formula	case	method	remark	quadrupole coupling C_Q of ⁷¹Ga [MHz]	field-gradient asymmetry η
amorphous InGaZnO₄ generated with a cooling rate of 3 K/ps	Ga atom (with a share of the trapped electrons; neighbours O at 1.85, 1.89 and 1.91 Å; nearest metal Ga at 2.57 Å; 1.72 Å from the defect) at an O vacancy (charge 0; the missing O was bonded to 1 In and 2 Ga; nearest metals Ga at 1.5 Å, Ga at 1.7 Å, In at 2.4 Å, In at 3.2 Å and Ga at 3.6 Å)	HSE06 on r2SCAN geometries	such values missed their lab check; a learned potential made the glass	15.9	0.35